- MgCuAl4O8 (F-43m): PBE (remark: doubtful) D(E) averaged from about 0.4 eV below to about 0.4 eV above E$_F$ 0.236 states/eV per atom, spin polarization near the Fermi level -80.15 %
- Au$_6$AsPO$_8$ (P23, No. 195): PBEsol (remark: doubtful) D(E) averaged from about 0.4 eV below to about 0.4 eV above E$_F$ 0.352 states/eV per atom
- Fe$_3$Pt$_4$Ni$_5$ intermetallic (Amm2, No. 38), +4.5% equibiaxial strain in (010): PBEsol (remark: doubtful: the average over energy may be far from the value at the Fermi level itself, and can even change the other way) D(E) averaged from about 0.4 eV below to about 0.4 eV above E$_F$ 0.974 states/eV per atom
- Fe3Co2Pt (Imma), +1% biaxial strain in the (001) plane, other dimensions held: PBE D(E) averaged from about 0.4 eV below to about 0.4 eV above E$_F$ 0.911 states/eV per atom, spin polarization near the Fermi level -63.80 %, maximum atom-resolved spin moment 2.846 μB, average in-plane stress (tensile positive) 4.013 GPa
- Ni$_8$GeSi$_7$ (Pm, No. 6), +3% [100] uniaxial strain: PBEsol D(E) averaged from about 0.4 eV below to about 0.4 eV above E$_F$ 0.290 states/eV per atom, σ$_{uniaxial}$ (tensile > 0) 2.660 GPa
- TaNbC$_2$ (tantalum niobium carbide) (P4/mmm, No. 123): rVV10 D(E) averaged from about 0.4 eV below to about 0.4 eV above E$_F$ 0.344 states/eV per atom
- nickel monoxide (P4/nmm, No. 129): LDA D(E) averaged from about 0.4 eV below to about 0.4 eV above E$_F$ 0.903 states/eV per atom
- Co$_4$NiSi$_{10}$ (cobalt nickel silicide) (I4/m, No. 87), -1.5% equibiaxial strain in (001): PBE D(E) averaged from about 0.4 eV below to about 0.4 eV above E$_F$ 0.279 states/eV per atom
- Ti$_2$VSnSe$_8$ (titanium vanadium tin selenide) (P$\bar{3}$m1, No. 164), keeping the Hf$_2$VSnSe$_8$ lattice: PBE+D3(BJ) D(E) averaged from about 0.4 eV below to about 0.4 eV above E$_F$ 0.451 states/eV per atom, spin polarization near the Fermi level 38.54 %, maximum atom-resolved spin moment 1.352 μB
- MnNi$_2$Si (manganese nickel silicide) (P4$_2$/mmc, No. 131): LDA (remark: not the ground state; doubtful: the average over energy may be far from the value at the Fermi level itself, and can even change the other way) D(E) averaged from about 0.4 eV below to about 0.4 eV above E$_F$ 0.749 states/eV per atom
- Si$_8$C$_7$Ge (Pm, No. 6), +0.5% equibiaxial strain in (001): PBE+D3(BJ) D(E) averaged from about 0.4 eV below to about 0.4 eV above E$_F$ 0.084 states/eV per atom
- RuCo3Si8 (C2/m): r²SCAN+rVV10 D(E) averaged from about 0.4 eV below to about 0.4 eV above E$_F$ 0.375 states/eV per atom
- Hf$_5$ZrN$_6$ (hafnium zirconium nitride) (P$\bar{6}$m2, No. 187): rev-vdW-DF2 D(E) averaged from about 0.4 eV below to about 0.4 eV above E$_F$ 0.252 states/eV per atom
- AlB$_2$As$_3$ (P3m1, No. 156), -0.8% equibiaxial strain in (0001): LDA D(E) averaged from about 0.4 eV below to about 0.4 eV above E$_F$ 0.207 states/eV per atom, E(ε) − E(0) 2.098 meV/atom, average in-plane stress (tensile positive) -2.509 GPa
- CuZn$_6$O$_7$ (copper zinc oxide) (R3m, No. 160): LDA (remark: doubtful) D(E) averaged from about 0.4 eV below to about 0.4 eV above E$_F$ 0.202 states/eV per atom
- Mg4Ir10CoNiB4 (P4/m), -3.6% biaxial strain in the (001) plane: PBEsol D(E) averaged from about 0.4 eV below to about 0.4 eV above E$_F$ 0.625 states/eV per atom, spin polarization near the Fermi level -8.96 %, maximum atom-resolved spin moment 1.553 μB, E(ε) − E(0) 49.36 meV/atom, average in-plane stress (tensile positive) -18.01 GPa